DFT results

We ran r2SCAN meta-GGA on HfCd in P4/nmm and found that its ΔE<sub>f</sub> is -0.10 eV/atom.
When Sc3MnCo8 in R3m is calculated with r2SCAN meta-GGA, the ΔE<sub>f</sub> is -0.25 eV/atom.
We ran r2SCAN meta-GGA on Mn<sub>2</sub>ZnAl in P4/mmm, no. 123 and found that its ΔE<sub>f</sub> is -0.20 eV/atom.
We ran r2SCAN meta-GGA on NiInCr<sub>4</sub>Se<sub>8</sub> in F-43m, no. 216 and found that its ΔE<sub>f</sub> is -0.75 eV/atom.
We ran r2SCAN meta-GGA on RhF<sub>3</sub> in Pnma, no. 62 and found that its ΔE<sub>f</sub> is -1.79 eV/atom. Experimentally, RhF3 (R-3c) has a formation enthalpy of -143.6 kcal/mol (298 K).
We ran r2SCAN meta-GGA on Ca12Cu6Al in Im-3 and found that its ΔE<sub>f</sub> is -0.06 eV/atom.
When Fe5Rh6Cu in Cmmm is calculated with r2SCAN meta-GGA, the ΔE<sub>f</sub> is -0.23 eV/atom.
When Y4ScZn in P4/mmm is calculated with r2SCAN meta-GGA, the ΔE<sub>f</sub> is -0.08 eV/atom.
We ran r²SCAN+rVV10 on Sc<sub>4</sub>Bi<sub>3</sub>Te in Cmmm, no. 65 and found that its ΔE<sub>f</sub> is -0.98 eV/atom.
We ran r2SCAN meta-GGA on IrPd<sub>3</sub>As<sub>8</sub> in R-3, no. 148 and found that its ΔE<sub>f</sub> is -0.38 eV/atom.
We ran r2SCAN meta-GGA on SrIr2In3 in Cmcm and found that its ΔE<sub>f</sub> is -0.40 eV/atom.
When CoSbO2I in P21/m is calculated with r²SCAN+U+rVV10, the ΔE<sub>f</sub> is -1.04 eV/atom.
We ran r2SCAN meta-GGA on MgSc<sub>2</sub>SnO<sub>6</sub> in R3, no. 146 and found that its ΔE<sub>f</sub> is -3.05 eV/atom.
When Li<sub>2</sub>NiGaO<sub>4</sub> in P2/m, no. 10 is calculated with r²SCAN+U, the ΔE<sub>f</sub> is -1.87 eV/atom.
When Mn3VCl8 in R-3m is calculated with r²SCAN+U+rVV10, the ΔE<sub>f</sub> is -1.63 eV/atom.
We ran r2SCAN meta-GGA on DyHoTm<sub>2</sub>N<sub>4</sub> in P2/m, no. 10 and found that its ΔE<sub>f</sub> is -2.07 eV/atom.